Ir2GaB2 in I4/mmm was studied in PET-OMAD-S (machine-learned potential), where its C11 equals 215.1 GPa, its C12 equals 300.1 GPa, its C13 equals 212.1 GPa, its C33 equals 339.8 GPa and its C44 equals 117.8 GPa.
Si2ZrGeO8 in I-42m was studied in MACE-MPA-0 (machine-learned potential), where its C11 equals 323.6 GPa, its C12 equals 167.6 GPa, its C13 equals 97.02 GPa, its C33 equals 57.75 GPa and its C44 equals 7.83 GPa.
CsCdIrCl6 in P312 (using the CsMgIrCl6 cell parameters) was studied in SevenNet-l3i5+D3(BJ) (machine-learned potential), where its C11 equals 38.41 GPa, its C12 equals 25.75 GPa, its C13 equals 20.74 GPa, its C33 equals 34.02 GPa and its C44 equals 3.74 GPa.
Within r²SCAN, Mn4C in Pm-3m (on the lattice of Mn4N) (remark: doubtful) is found to have a C11 of 2.27 GPa and a C12 of -3.78 GPa.
Within PET-OMat-S (machine-learned potential), VPb in P213 (remark: doubtful: the cell is unstable against strain in DFT) is found to have a C11 of 49.64 GPa, a C12 of 25.94 GPa and a C44 of -568.7 GPa.
Within PET-MAD-S 1.6 (machine-learned potential), Pb3HgS2Se2 in R3m is found to have a C11 of 26.88 GPa, a C12 of 92.50 GPa, a C13 of 40.23 GPa, a C33 of 75.74 GPa and a C44 of -42.71 GPa.
Within SG4, NiHgC6N6 in Fm-3m (using the NiZnC6N6 cell parameters) is found to have a C11 of 166.3 GPa, a C12 of 65.77 GPa and a C44 of -8.41 GPa.
Within PET-MAD-S 1.6 (machine-learned potential), BaInAlF6 in P312 (remark: doubtful: the cell is unstable against strain in DFT) is found to have a C11 of 32.89 GPa, a C12 of 102.4 GPa, a C13 of 15.29 GPa, a C33 of 39.66 GPa and a C44 of 12.48 GPa.
KLiMoO4 in I-4 was studied in PET-OMAD-S (machine-learned potential), where its C11 equals 33.13 GPa, its C12 equals 24.24 GPa, its C13 equals 23.78 GPa, its C33 equals 27.99 GPa and its C44 equals -0.49 GPa.
Within MACE-MPA-0 (machine-learned potential), Co2PdGeSi2 in P4/mmm (remark: doubtful: it relaxed to a cell whose proportions differ from the given one's by over 8%) is found to have a C11 of 292.2 GPa, a C12 of 149.9 GPa, a C13 of 164.7 GPa, a C33 of 263.7 GPa and a C44 of -9.18 GPa.
Ni4Cu5In3 in P3m1 was studied in MACE-MPA-0 (machine-learned potential), where its C11 equals 204.9 GPa, its C12 equals 104.7 GPa, its C13 equals 78.65 GPa, its C33 equals 229.7 GPa and its C44 equals 24.66 GPa.
Within PET-OMat-S (machine-learned potential), CsRb2ReO4 in I-4 is found to have a C11 of 54.38 GPa, a C12 of 17.06 GPa, a C13 of 21.69 GPa, a C33 of 25.60 GPa and a C44 of 9.79 GPa.
Mg3WNi12 in P4/mmm was studied in EAM (force field) (remark: doubtful: it relaxed to a cell whose proportions differ from the given one's by over 8%), where its C11 equals 107.9 GPa, its C12 equals 110.7 GPa, its C13 equals 74.14 GPa, its C33 equals 64.03 GPa and its C44 equals 41.52 GPa.
KOsAlH6 in P312 was studied in MACE-MPA-0 (machine-learned potential), where its C11 equals 143.0 GPa, its C12 equals 54.85 GPa, its C13 equals 17.42 GPa, its C33 equals 41.54 GPa and its C44 equals 0.20 GPa.
VSnO2 in R-3m was studied in r²SCAN (remark: doubtful: the cell is unstable against strain in DFT), where its C11 equals 74.28 GPa, its C12 equals 263.6 GPa, its C13 equals 54.58 GPa, its C33 equals 299.7 GPa and its C44 equals 29.58 GPa.
Within PET-MAD-S 1.6 (machine-learned potential), BaCdSeTe in R3m is found to have a C11 of 47.35 GPa, a C12 of 50.02 GPa, a C13 of 32.28 GPa, a C33 of 64.86 GPa and a C44 of 11.26 GPa.
Within GGA-PBEsol, CaSn2Bi2 in P63/mmc (remark: doubtful: the cell is unstable against strain in DFT) is found to have a C11 of 45.29 GPa, a C12 of 23.56 GPa, a C13 of 22.22 GPa, a C33 of 39.06 GPa and a C44 of -11.57 GPa.
Within GGA-PBEsol, Sr2NaO2I in R-3m (using the Sr2AgO2I cell parameters) is found to have a C11 of 83.23 GPa, a C12 of 35.52 GPa, a C13 of 34.50 GPa, a C33 of 93.70 GPa and a C44 of -2.22 GPa.
Pt2ZnGe2 in P-3m1 (under 8 GPa) was studied in PET-MAD-S 1.6 (machine-learned potential), where its C11 equals 182.6 GPa, its C12 equals 166.1 GPa, its C13 equals 123.2 GPa, its C33 equals 176.8 GPa and its C44 equals 44.07 GPa.
Within PET-OMAD-S (machine-learned potential), HfAl12 in Fm-3m is found to have a C11 of 24.10 GPa, a C12 of 63.80 GPa and a C44 of 25.43 GPa.
Cs2RbAgF6 in Fm-3m was studied in GGA-PBEsol (remark: doubtful: the cell is unstable against strain in DFT), where its C11 equals 1.95 GPa, its C12 equals 48.68 GPa and its C44 equals 5.00 GPa.
Within SevenNet-l3i5 (machine-learned potential), PbVF6 in R-3m is found to have a C11 of 63.43 GPa, a C12 of 69.01 GPa, a C13 of 43.42 GPa, a C33 of 112.2 GPa and a C44 of 0.39 GPa.
AuVF6 in R-3 (on the lattice of AgVF6) was studied in r²SCAN, where its C11 equals 30.28 GPa, its C12 equals 22.50 GPa, its C13 equals 20.67 GPa, its C33 equals 31.07 GPa and its C44 equals -1.29 GPa.
Within SG4, TaNi in Pm-3m (remark: doubtful: the cell is unstable against strain in DFT) is found to have a C11 of 209.0 GPa, a C12 of 239.7 GPa and a C44 of 36.73 GPa.